Calculated properties

MoN₄NbZr₂ [Pmm2, orthorhombic], neutral H interstitial (Hᵢ), 32-atom cell, μi = μi(pure element) by DFT-r2SCAN -> formation energy 0.5 eV
B1 magnesium sulphide, neutral O interstitial (Oᵢ), Mg-rich environment, 32 atoms per supercell by SevenNet-0 (machine-learned potential) -> formation energy -0.5 eV
delafossite CuO₂Sc [R3̄m, rhombohedral], neutral vacancy on the Cu sublattice (V_Cu), 28-atom cell, μi = μi(pure element) by PET-OMAD-S (machine-learned potential) -> formation energy 0.8 eV
Li₂Y [Fd3̄m, cubic], neutral Li-on-Y antisite defect (Li_Y), Y-rich environment, 24 atoms per supercell by DFT (LDA) -> formation energy -0.1 eV
L21 MnNi₂Si, neutral vacancy on the Si sublattice (V_Si), 32-atom cell, μi = μi(pure element) by SCAN (remark: doubtful: it includes the strain energy of another functional's geometry) -> formation energy 2.7 eV
Ni₄P₄SrZr [C2/m, monoclinic], neutral O interstitial (Oᵢ), 30-atom cell, μi = μi(pure element) by DFT-PBE (remark: doubtful: it includes the strain energy of another functional's geometry) -> formation energy -0.2 eV
N₃Nb₂Ta [P6̄m2, hexagonal], neutral vacancy on the N sublattice (V_N) (next to 6 Nb), 24-atom cell, μi = μi(pure element) by DFT-PBEsol -> formation energy 4.9 eV
GeHfO₈TiZr [I4̄, tetragonal], neutral vacancy on the Ge sublattice (V_Ge), 60-atom cell, μi = μi(pure element) by DFT-r2SCAN -> formation energy 11.4 eV
AsGaIn₂P₂ [P3m1, trigonal], neutral vacancy on the P sublattice (V_P) (next to 3 Ga and 1 In), 24-atom cell, μi = μi(pure element) by DFT-PBEsol -> formation energy 2.3 eV
O₅SbTa [C2/m, monoclinic], neutral vacancy on the Ta sublattice (V_Ta), 28-atom cell, μi = μi(pure element) by DFT (LDA) (remark: doubtful: it includes the strain energy of another functional's geometry) -> formation energy 18.4 eV
AlO₄ScZn [Imma, orthorhombic], neutral Sc-on-Al antisite defect (Sc_Al), 28-atom cell, μi = μi(pure element) by PET-OMat-S (machine-learned potential) -> formation energy -1.0 eV
HfWCN [P3m1], neutral H interstitial, 36-atom cell, from the pure elements by PET-OMAD-S (machine-learned potential) -> formation energy 0.0 eV
NbS₂Se₂Ta [P6̄m2, hexagonal], neutral vacancy on the Nb sublattice (V_Nb), 24-atom cell, μi = μi(pure element) by DFT (LDA) (remark: doubtful: it includes the strain energy of another functional's geometry) -> formation energy 6.0 eV
Al₅GaP₆ [Cm, monoclinic], neutral vacancy on the P sublattice (V_P) (site 5 of 6), 36-atom cell, μi = μi(pure element) by rSCAN (remark: doubtful: it includes the strain energy of another functional's geometry) -> formation energy 4.6 eV
LiCH₃S₃ [Pna2₁, orthorhombic], neutral vacancy on the H sublattice (V_H) (site 3 of 3), 64-atom cell, μi = μi(pure element) by PBE+D3(BJ) -> formation energy 1.7 eV
WMoSSe3 [P3m1], neutral W-on-Se antisite (site 2 of 3), 24-atom cell, from the pure elements by DFT-PBE (remark: doubtful: it includes the strain energy of another functional's geometry) -> formation energy 5.7 eV
GaLi₂ [Cmcm, orthorhombic], neutral vacancy on the Li sublattice (V_Li) (14-fold site), Ga-rich environment, 36 atoms per supercell by DFT-r2SCAN -> formation energy 0.2 eV
α-beryllium sulphate, neutral interstitial Be (Beᵢ), 30-atom cell, μi = μi(pure element) by DFT-PBE (remark: doubtful: it includes the strain energy of another functional's geometry) -> formation energy 0.1 eV
CuP₂YZn [P3m1, trigonal], neutral vacancy on the Cu sublattice (V_Cu), 30-atom cell, μi = μi(pure element) by DFT-PBEsol -> formation energy 1.0 eV
WB₄ (tungsten tetraboride) [Immm, orthorhombic], neutral vacancy on the W sublattice (V_W), +1.5% biaxial (001) strain, 40-atom supercell, W-rich conditions by optB88-vdW (remark: doubtful: it includes the strain energy of another functional's geometry) -> formation energy 3.8 eV
HfO₄Sn [Cmmm, orthorhombic], neutral vacancy on the O sublattice (V_O) (next to 1 Hf and 2 Sn), 24-atom cell, μi = μi(pure element) by revPBE (remark: doubtful: it includes the strain energy of another functional's geometry) -> formation energy 4.0 eV
Cu2GaAlSe4 [I-4], neutral Ga vacancy, 40-atom cell, from the pure elements by r2SCAN+D3(BJ)-ATM (remark: doubtful: it includes the strain energy of another functional's geometry) -> formation energy 2.8 eV
HfZrS4 [P-3m1], neutral Hf vacancy, under +1.5% of biaxial strain in the (0001) plane, 24-atom cell, from the pure elements by vdW-DF-cx -> formation energy 7.5 eV
V2MoRu [Fm-3m], neutral Mo-on-Ru antisite, 32-atom cell, from the pure elements by DFT-PBEsol -> formation energy 0.4 eV